Simulation summary

Compound & Space group & Case & Method & Result \\
\hline
HfZrO$_{4}$ & P2$_{1}$ & Ta$_{\mathrm{Hf}}$ center, chemically ordered alloy & DD-RSH-CAM & d$_{NN}$(Ta–O) at q = -4 2.08 Å; Ta dopant offset from the lattice site at q = -4 0.61 Å; d$_{NN}$(Ta–O) at q = -5 2.00 Å; Ta dopant offset from the lattice site at q = -5 0.68 Å \\
zircon-type HfSiO$_{4}$ & - & Ta$_{\mathrm{Si}}$ center & DD-RSH-CAM & d$_{NN}$(Ta–O) at q = +1 1.80 Å; Ta dopant offset from the lattice site at q = +1 0.00 Å; d$_{NN}$(Ta–O) at q = 0 1.86 Å; Ta dopant offset from the lattice site at q = 0 0.00 Å; d$_{NN}$(Ta–O) at q = -1 1.91 Å; Ta dopant offset from the lattice site at q = -1 0.00 Å \\